tungsten disilicide (WSi2) (I4/mmm), N at a vacancy trap on the W sublattice / RPBE on rescaled r2SCAN geometries (remark: not checked against measurements) / log10 of the vacancy-to-host-atom ratio at which half of the nitrogen is trapped at 100 °C -30.9 / log10 of the vacancy-to-host-atom ratio at which half of the nitrogen is trapped at 400 °C -17.6 / log10 of the vacancy-to-host-atom ratio at which half of the nitrogen is trapped at 800 °C -11.4